Computed values

At the DFT (r2SCAN) level, a sheet of InSbSe2Te (remark: doubtful: it includes the strain energy of another functional's geometry) shows an energy of mixing from InSbTe3 and InSbSe3 as such sheets of 30.29 meV/atom.
According to SevenNet-0 (machine-learned potential), AlInO3 in Cc has a lowest optical phonon at the zone centre (negative if imaginary) of 92.48 cm⁻¹.
At the DFT (PBE) level, a sheet of CrS3Si (remark: not the ground state) shows an electron affinity of 4.9 eV.
At the DFT (PBEsol) level, ordered Ge0.75Si0.25 in P3m1 shows a lattice constant a of 3.959 Å, a lattice constant c of 6.526 Å, a density of 4.610 g/cm³, a mean distance to the nearest neighbour of 2.423 Å and a shortest distance between two atoms other than H of 2.417 Å.
According to DFT (PBE), Li9Bi2Sb in Immm has a hole mass (harmonic mean over directions) of 0.221 m_e and an energy of mixing from Li3Sb and Li3Bi in the Fm-3m structure of 0.933 meV/atom.
According to MS2, AlIn2GaAs3P in Cm (remark: doubtful: it includes the strain energy of another functional's geometry) has an energy of mixing from AlIn2GaAs4 and AlIn2GaP4 in the P-42m structure of 4.659 meV/atom.
According to DFT (r2SCAN), TiNi3-type ThPd3 in P63/mmc has a volume of 19 Å³ per atom.
At the MACE-MPA-0 (machine-learned potential) level, Y3Ag2 in P4/mbm shows an elastic constant C44 of 20.75 GPa.